Computed values

crystal, space group, system, observed, functional, remark, result
Cu, -, "thin (110)-oriented layer, with a thickness of about 8 Å", -, PBE, doubtful, DOS near EF (about ±0.2 eV) 0.287 states/eV per atom
CrTaO4, Cmmm, "(100) surface, 6.5 Å film", -, PBE, -, surface energy σ 1.26 J m-2
(100) TiPd2Ag surface, Pmmn, 6.9 Å thick film, -, PBE, -, E_vac − EF 4.49 eV
HfWO5, Pm, "neutral O vacancy defect (site 3 of 5), supercell size: 28 atoms", -, PBE, -, displacement d_max of the most displaced host atom 1.400 Å
(11-20) ordered Hf0.5Zr0.5N surface, P-6m2, 6.3 Å thick film, -, PBE, -, surface energy σ 2.39 J m-2
(111) Al3Co surface, Pm-3m, 10.8 Å thick film, -, LDA, -, mean nearest-neighbour distance 2.533 Å; distance between the top and bottom atomic planes of the slab 8.848 Å; shortest nearest-neighbor distance 2.467 Å
SnPb3C2Ge2, R3m, -, -, PET-MAD-S 1.6 (machine-learned potential), -, frequency of the highest optical mode at Γ in the computed cell 567.6 cm^-1
La3Sn4, P21/m, "Ga substituting for Sn (next to 7 La and 2 Sn), 1 in 16", -, PBE, -, DOS near EF (about ±0.4 eV) 0.577 states/eV per atom
CaCu5-type GdCo5, -, "Gd-site Y, site fraction 1/6", -, PBEsol, not the ground state, DOS near EF (about ±0.4 eV) 1.480 states/eV per atom; spin polarization P close to the Fermi level -64.52 %; net spin magnetisation per cell 76.19 μB; maximum local spin moment 6.762 μB
(001) wolframite NiWO4 surface, -, 9.8 Å thick film, -, PBEsol+U, not the ground state, maximum local spin moment 1.728 μB
(001) TiN surface, -, 4.2 Å thick film, -, MACE-MPA-0 (machine-learned potential), -, surface energy σ 1.44 J m-2
CaZnSnSe4, Aem2, -, -, PBEsol, -, volume 27.2 Å³ per atom
Bi2Sb2S3Te3, -, "neutral Te vacancy (site 2 of 3) in a sheet, 20-atom cell", -, optB88-vdW, doubtful, E_vac − EF 5.54 eV
(11-20) GeS surface, R3m, 5.6 Å thick film, -, PBEsol, -, mean nearest-neighbour distance 2.346 Å; distance between the top and bottom atomic planes of the slab 3.563 Å; shortest nearest-neighbor distance 2.222 Å
CaMgCr4O8, F-43m, -, -, MACE-MPA-0 (machine-learned potential), not the ground state, shear sound speed (polycrystalline) 3.565 km/s; Debye temperature (elastic) 527.2 K
(001) Au surface, I4/mmm, 7.2 Å thick film, Au (Fm-3m): mean surface energy = 1.35 J/m², LDA, doubtful: it includes the strain energy of another functional's geometry, surface energy σ 1.64 J m-2
(110) CoFe3 surface, P4/mmm, 7.9 Å thick film, -, PBE, -, E_vac − EF 4.85 eV
HfZrN, Pmn21, "Nb substituting for Zr, 1 in 8", -, PBEsol, -, DOS near EF (about ±0.4 eV) 0.449 states/eV per atom
(100) ordered TiSi0.5Ge0.5 surface, C2/m, 4.4 Å thick film, -, WC, -, computed electronic band gap 0.00 eV
CdI2-type PtO2, -, "nanosheet, 2L", -, LDA, -, ionization potential (IP) 7.05 eV
Ga2Al4AsPSb4, P3m1, -, -, PET-OMat-S+D3(BJ) (machine-learned potential), -, compression modulus 58 GPa
RbCdHg3As3, Pmm2, -, -, MACE-MPA-0 (machine-learned potential), doubtful: it relaxed to a cell whose proportions differ from the given one's by over 8%, compression modulus 25 GPa
Na2TaNbO6, R3, -, -, PBE, -, average electron effective mass 0.62 m_0
MnTiS2Br2, Pmm2, -, -, rev-vdW-DF2, -, magnetization M 0.67 μB/atom